Calculated properties

We ran r²SCAN on Y4RuCd (F-43m, cubic) and found that its bulk modulus is 61 GPa.
When Au4SnO4 (P42/n, tetragonal) is calculated with Boltzmann equation in r²SCAN, the wave-like tunneling fraction of the lattice thermal conductivity at 300 K from the Boltzmann transport equation with r2SCAN is 16.78 %, the r2SCAN Boltzmann-transport lattice thermal conductivity anisotropy (highest/lowest direction) at 300 K is 1.05, the minimum principal component of κ_ph(300 K) from the BTE at the r²SCAN level is 0.95 W/m-K, the mean phonon Γ/ω at 300 K (r2SCAN BTE) is 2.67 % and the average lattice thermal conductivity at 300 K from the Boltzmann transport equation with r2SCAN is 0.98 W/m-K.